T2-phase NaNbO3, +2% (110) biaxial strain, out-of-plane dimension fixed; PBEsol (remark: doubtful); directionally averaged hole effective mass (harmonic mean) 1.626 m_e
h-BN, pressure: 2 GPa; rev-vdW-DF2 (remark: doubtful); directionally averaged hole effective mass (harmonic mean) 0.903 m_e
LiNbO3-type LiTaO3, uniaxial strain ∥ [11-20]: +1%; PBEsol (remark: doubtful); directionally averaged hole effective mass (harmonic mean) 2.232 m_e
Pb2SnMg2S5 [R3m, #160]; LDA (remark: doubtful: the gap is so narrow that the bands may be inverted); directionally averaged hole effective mass (harmonic mean) 0.252 m_e